Task: estimate the r²SCAN result for Fe2Ni6Cu (space group C2/m).
Answer: mean Bader basin volume (Fe) 10.3 Å³, mean Bader basin volume (Ni) 11.1 Å³ and mean Bader basin volume (Cu) 11.0 Å³

Q: What does HSE06 give for MgVO(AsO4) (space group P212121)?
A: The theoretical band gap is 3.1 eV.